Calculated properties

## reduced-density amorphous InGaZnO₄ (ρ = 4.75 g cm⁻³), Ga atom (neighbours O at 1.79, 1.83, 1.89 and 1.94 Å; nearest metal Zn at 2.89 Å; 6.19 Å from the defect) at an O vacancy holding one H (charge 0; as H on metal; the missing O was bonded to 1 Ga and 2 Zn; nearest metals Ga at 1.7 Å, Zn at 2.8 Å, Zn at 2.8 Å, In at 3.0 Å and In at 3.6 Å)
HSE06 on r2SCAN geometries results
remark: a learned potential made the glass; this form is never the stable one in HSE06
s-projected atomic spin population (PAW sphere): 0.004 electrons
atomic p spin population (PAW sphere): 0.004 electrons
nd↑ − nd↓ in the atom's PAW sphere: 0.001 electrons

## bare Ta(110) substrate, ordered monolayer of the alcohol C10H5F17O (R-OH → RO* + ½ H2, R = 1H,1H,2H,2H-perfluorodecyl), 3.26 molecules per nm², 1 per cell
optB88-vdW on rev-vdW-DF2 geometries results
remark: this kind of calculation missed its lab check; such changes were mostly too negative; noisy by about 0.05 eV
work function shift relative to the uncoated surface: 0.00 eV

## surface reaction N₂H₄(ads) → 2 NH₂(ads) on Ir(211) with 1.6 EtCp per nm² coadsorbed, 1.82 nm² cell
optB88-vdW//rev-vdW-DF2 results
remark: the same calculation in rev-vdW-DF2 missed its lab check on clean surfaces' barriers; the clean surface's cell may differ in width
transition-state energy relative to that on the clean surface, both referenced to the gas phase: 0.41 eV

## wurtzite aluminium nitride, Al-site Ce, neutral, 1 unpaired electron
PBEsol results
d_Ce–N (3 nearest N): 2.19 Å
4th shortest Ce–N interatomic distance: 2.27 Å

## tetragonal barium titanium oxide, Ba-site Sc
HSE06 results
remark: the perfect host is probably unstable at 0 K
Sc–O nearest-neighbour bond length for charge +1: 2.04 Å
off-center displacement of Sc (charge state +1): 0.92 Å

## a shorted capacitor of wurtzite Al0.86Sc0.14N (0001) between Al(111) electrodes, 8 cation planes thick, ordered alloy with zigzag chains of the rarer cation, fcc Al strained to fit the film, abrupt single-domain model, planes counted from the interface that the polarization points away from
r2SCAN+rVV10 results
remark: not checked against measurements; an electrode reconstructed
average Bader charge of the cations in cation plane 7: 2.32 e
average Bader charge of the cations in cation plane 8: 2.09 e

## the aqueous cleavage of the Si-H bond of Si(SiH3)(OH)2-H (a cluster model of silicon) by HF with H3O⁺, 3 further explicit waters, etchant at 1 mol/L, its parts already together, associative path
ωB97M-V/SMD//B3LYP-D4 results
remark: this method missed its lab check
Δ‡G at 25 °C (greatest increase from the reactants or any preceding local minimum): 67.5 kJ/mol
log10(k_Eyring/s⁻¹) per bond at 25 °C with 1 mol/L pre-associated etchant: 1.0

## interstitial C at the NiAl(110)/Ru(0001) coincidence interface, one solute atom per 0.93 nm², matched at 8:15 surface cells, rotated by 30°, Ru strained by -0.2% and -2.2%
RPBE results
remark: the same calculation in r2SCAN missed its lab check; an idealized interface, with no sites tried inside the Ru; the conductor would break within itself first
solute-induced change in the work of separation per solute atom in the Rice-Wang model, solute on the Ru side after fracture (negative = embrittling): -0.59 eV